Calculated properties

- Sn14GeC in F-43m: DFT (PBE) mass density 5.515 g/cm^3, average nearest-neighbor distance 2.644 angstrom, a-axis lattice constant 12.81 angstrom, Ge–neighbour distance averaged over the 4 closest atoms 2.699 angstrom, C–neighbour distance averaged over the 4 closest atoms 2.371 angstrom
- Nb2WCo9 in R3m: DFT (PBEsol) mass density 10.96 g/cm^3, average nearest-neighbor distance 2.450 angstrom, a-axis lattice constant 5.066 angstrom, cell parameter along the c axis 18.41 angstrom, Nb–neighbour distance averaged over the 12 closest atoms 2.544 angstrom
- ZrTiSi2O8 in P1: DFT (PBEsol) mass density 2.449 g/cm^3, average nearest-neighbor distance 1.707 angstrom, a-axis lattice constant 5.073 angstrom, length of lattice vector b 5.273 angstrom, cell parameter along the c axis 9.348 angstrom, Ti–neighbour distance averaged over the 4 closest atoms 1.802 angstrom
- Mg2HfTiO6 in #99: DFT (PBEsol) mass density 4.779 g/cm^3, average nearest-neighbor distance 1.922 angstrom, a-axis lattice constant 5.387 angstrom, cell parameter along the c axis 4.442 angstrom, Mg–neighbour distance averaged over the 12 closest atoms 2.697 angstrom
- K2TaBiO6 in #225: DFT (PBE) mass density 6.671 g/cm^3, average nearest-neighbor distance 2.195 angstrom, a-axis lattice constant 8.251 angstrom, Ta–neighbour distance averaged over the 6 closest atoms 1.998 angstrom, Bi–neighbour distance averaged over the 6 closest atoms 2.127 angstrom
- Hf2ZrW2N5 in Imm2: r2SCAN meta-GGA mass density 13.31 g/cm^3, average nearest-neighbor distance 2.193 angstrom, a-axis lattice constant 3.131 angstrom, length of lattice vector b 4.411 angstrom, cell parameter along the c axis 16.00 angstrom, W–neighbour distance averaged over the 6 closest atoms 2.212 angstrom
- Ni2Pt2GeSi3 in Pm: DFT (PBE) mass density 9.659 g/cm^3, average nearest-neighbor distance 2.378 angstrom, a-axis lattice constant 5.434 angstrom, length of lattice vector b 3.559 angstrom, cell parameter along the c axis 5.907 angstrom, lattice parameter β (conventional cell) 90.21 deg
- Ta6CN2 in #149: DFT (PBE) mass density 15.28 g/cm^3, average nearest-neighbor distance 2.170 angstrom, a-axis lattice constant 5.345 angstrom, cell parameter along the c axis 4.944 angstrom, N–neighbour distance averaged over the 6 closest atoms 2.171 angstrom, C–neighbour distance averaged over the 6 closest atoms 2.175 angstrom
- Na4Br3F in #221: DFT (PBE) mass density 2.946 g/cm^3, average nearest-neighbor distance 2.912 angstrom, a-axis lattice constant 5.825 angstrom, F–neighbour distance averaged over the 6 closest atoms 2.912 angstrom, Br–neighbour distance averaged over the 6 closest atoms 2.912 angstrom
- Nb3WS4Se4 in #8: PBE+D3(BJ) mass density 6.386 g/cm^3, average nearest-neighbor distance 2.486 angstrom, a-axis lattice constant 25.22 angstrom, length of lattice vector b 3.326 angstrom, cell parameter along the c axis 5.765 angstrom, lattice parameter β (conventional cell) 102.7 deg
- cubic perovskite BTO: DFT-LDA (remark: doubtful) mass density 6.301 g/cm^3; vs lab value: density 6 g/cm³ (cubic perovskite, approximate)
- GaAlP2 in Cm: r2SCAN meta-GGA mass density 3.226 g/cm^3, average nearest-neighbor distance 2.366 angstrom, a-axis lattice constant 6.695 angstrom, length of lattice vector b 11.60 angstrom, cell parameter along the c axis 6.695 angstrom, lattice parameter β (conventional cell) 109.5 deg